* Ti3O4 in P4_2/mnm, tetragonal: r²SCAN+U crystallographic density Dx 4.59 g/cm³, formation energy ΔEcp relative to the most competing phases 56 meV/atom
* Li2Fe2Ru2O9 in P-3c1, trigonal: DFT (r2SCAN) crystallographic density Dx 5.28 g/cm³, formation energy ΔEcp relative to the most competing phases 20 meV/atom, E_coh 4.91 eV atom⁻¹